First-principles data

At the r2SCAN level, HfPtPd2 (001) (Cmcm, No. 63) (thickness t = 6.9 Å) shows a mean distance to the nearest neighbour of 2.726 Å, a distance between the film's outermost nuclei of 4.637 Å and a shortest distance between two atoms of 2.680 Å.
According to PBEsol, a (010)-cut slab of IrTe5 (roughly 8 Å in thickness, outermost Te sites occupied by Se) has a mean distance to the nearest neighbour of 2.585 Å, a height between the outermost atoms of 5.951 Å and a distance from a replaced site to the nearest atom of the rest of the film of 2.348 Å.